AlSe/HfSe2 bilayer with AlSe in the GaSe structure on top, antiparallel, AbC AccA stacking (sites lettered from the bottom, anions in capitals, strained to a common lattice) was studied in r2SCAN+rVV10 (remark: not checked against measurements), where its valence band maximum relative to the vacuum above (at Γ) equals -5.829 eV, its share of the valence band maximum on layer 1 from the bottom equals 100 %, its share of the valence band maximum on layer 2 from the bottom equals 0.00 %, its conduction band minimum relative to the vacuum above (at M) equals -4.916 eV, its share of the conduction band minimum on layer 1 from the bottom equals 99 % and its share of the conduction band minimum on layer 2 from the bottom equals 1 %.

Within optB86b-vdW, a bilayer of H-MoSeTe (Te-Mo-Se from the bottom) on H-MoSeTe (Se-Mo-Te from the bottom) in AbA CbC stacking (sites lettered from the bottom, anions in capitals) (remark: not checked against measurements) is found to have a valence band maximum relative to the vacuum above of -5.665 eV and a conduction band minimum relative to the vacuum above of -4.463 eV.

a bilayer of MoSiGeN4 (N-Si-N-Mo-N-Ge-N from the bottom) on WSi2N4 in AbBcBbA CaAbAaC stacking (sites lettered from the bottom, anions in capitals, strained to a common lattice) was studied in optB86b-vdW (remark: not checked against measurements), where its valence band maximum relative to the vacuum above equals -5.934 eV and its conduction band minimum relative to the vacuum above equals -4.474 eV.

Within rev-vdW-DF2 with spin-orbit coupling, 6-layer WS2 in AbA BcB CaC BcB CaC AbA stacking (sites lettered from the bottom, anions in capitals) (remark: not checked against measurements) is found to have a valence band maximum relative to the vacuum above (at Γ) of -5.423 eV, a share of the valence band maximum on layer 1 from the bottom of 1 %, a share of the valence band maximum on layer 2 from the bottom of 10 %, a share of the valence band maximum on layer 3 from the bottom of 26 %, a share of the valence band maximum on layer 4 from the bottom of 29 % and a share of the valence band maximum on layer 5 from the bottom of 26 %.

Within r2SCAN meta-GGA, a monolayer of In2SSe2 adopting the α-In2Se3 structure, layer sequence Se–In–S–In–Se from top to bottom (relaxed from a polar start, fourfold metal below and sixfold above) (remark: not checked against measurements) is found to have a valence band maximum relative to the vacuum above of -6.775 eV and a conduction band minimum relative to the vacuum above of -5.471 eV.

Within rev-vdW-DF2, a HfSSe (S-Hf-Se from the bottom) on GaSe bilayer in AbbA BaC stacking (sites lettered from the bottom, anions in capitals, strained to a common lattice) (remark: not checked against measurements) is found to have a valence band maximum relative to the vacuum above of -6.035 eV and a conduction band minimum relative to the vacuum above of -5.191 eV.

Within r2SCAN+rVV10, a bilayer of WSSe (Se-W-S from the bottom) on WSSe (S-W-Se from the bottom) in AbA BcB stacking (at -4% biaxial strain, sites lettered from the bottom, anions in capitals) (remark: not checked against measurements) is found to have a valence band maximum relative to the vacuum above (at K) of -5.902 eV, a share of the valence band maximum on layer 1 from the bottom of 1 %, a share of the valence band maximum on layer 2 from the bottom of 99 %, a conduction band minimum relative to the vacuum above (at 0.53 of the way from Γ to K) of -4.338 eV, a share of the conduction band minimum on layer 1 from the bottom of 54 % and a share of the conduction band minimum on layer 2 from the bottom of 46 %.

a one-layer AgScP2S6 sheet adopting the CuInP2S6 structure (relaxed from a polar start, dipole pointing up) was studied in DFT-LDA (remark: not checked against measurements; it has no polar well), where its valence band maximum relative to the vacuum above equals -6.174 eV and its conduction band minimum relative to the vacuum above equals -4.391 eV.